DFT results

With r2SCAN, we obtain for an O atom (bonded to 2 Ga and 1 Zn; 2.54 Å from the defect) at interstitial H (charge -1; as H on metal; nearest metals In at 1.9 Å, Zn at 2.1 Å, Ga at 2.1 Å, Zn at 2.3 Å and In at 3.1 Å) in amorphous InGaZnO4 (remark: not checked against measurements; a learned potential made the glass; usually not the lowest form at this charge; without the cell's charged background, about 0.2 eV higher per unit of positive charge; with the core hole its sign may differ) an O 1s BE shift (initial state only) vs. mean O BE of the defect-free film of -0.27 eV and an initial-state O 1s core-level shift (CLS) from the same atom's binding energy in the pristine structure of -0.18 eV.